DFT results

Si(C₆H₅)(OH)₂-OSiH₃ + HF Si-O bond-cleavage step in water, on a cluster model of a low-κ film or silane monolayer, explicit solvation by 3 further H2O, 1 mol dm⁻³ etchant, by an associative mechanism / PBE0-D3(BJ)/SMD//B3LYP-D4 (remark: this method missed its lab check) / free energy of activation ΔG_act (25 °C, max. rise from reactants or any prior minimum): 54.5 kJ/mol / base-10 logarithm of the per-bond Eyring rate in s⁻¹ at 25 °C and an etchant concentration of 1 mol L⁻¹: 3.2
Cl adatom on Si-precovered tetragonal WSi₂(112) (Si termination plus 12.1 Si adatoms/nm²), slab cell with a surface area of 1.24 nm² / rev-vdW-DF2 (remark: the surface itself rearranges) / total net Bader charge summed over the adsorbate atoms: -0.73 e / Δφ on adsorption: 0.14 eV / highest adsorbate normal-mode frequency (harmonic approximation): 319 1/cm
NiF₂(110) slab, reaction Ni(Me2amd)* + F* → Ni vacancy + NiF(Me2amd)(g) (Me2amd = N,N'-dimethylacetamidinate) at a top Ni atom (originally bonded to 5 F), 1.20 nm² slab cell / rev-vdW-DF2//r2SCAN+rVV10 (remark: not checked against measurements; its electronic state is in doubt) / etch product desorption energy: 4.73 eV
wurtzite InN (P63mc), As on N's site, neutral, 1e20 defects/cm³, averaged over directions / PBEsol (partly with r2SCAN force constants) + T-matrix and Boltzmann transport (remark: the same calculation in r2SCAN missed its lab check; the host's gap nearly or wholly closes in this functional) / phonon thermal conductivity degradation (T = 300 K): 53 % / excess thermal resistivity at 300 K: 9.9 m K/kW
ZrHfO₄ (Pc, No. 7), aluminum-yttrium pair (Al_Zr–Y_Hf), polar orthorhombic phase, Hf and Zr in alternate (001) planes, charge -1, spin 1/2, about C1 symmetry, nucleus: Zr with 7 O at 2.03 to 2.31 Å, 4.67 Å from the atom with the most spin / PBEsol on HSE06 geometries (remark: this charge is never the stable one) / e²qQ/h (⁹¹Zr): 24.7 MHz / Voronoi spin population of the atom: 0.000 electrons
amorphous Ga-Zn oxide (Ga:Zn = 1:5), O atom (bonded to 1 Ga and 2 Zn at 1.83 to 2.00 Å), defect-free, quenched sample 4 / LAK on r2SCAN geometries (remark: such values missed their lab check; a learned potential made the glass) / ¹⁷O quadrupole coupling constant (C_Q): 3.73 MHz
Si₂CN₄ (Aea2, No. 41), substitutional beryllium on the silicon site (Be_Si) / r²SCAN / nearest-neighbour Be–N distance, charge state -1: 1.69 Å / Δr(Be) from the lattice site, q = -1: 0.13 Å / nearest-neighbour Be–N distance, charge state -2: 1.69 Å / Δr(Be) from the lattice site, q = -2: 0.02 Å
interstitial O near the monoclinic ZrO₂(001)/amorphous SiO₂ interface, 3.6 Å into the monoclinic ZrO2 from interface 1, bonded to 1 O + 3 Zr at charge +2, bonded to 3 Zr at charge -2 / HISS (remark: one site in one model; the defect moves or rebonds away from this site; its depth differs with its charge; the same calculation in HSE06 missed its lab check) / U_eff (q = +1): -1.10 eV / U_eff (q = 0): 1.91 eV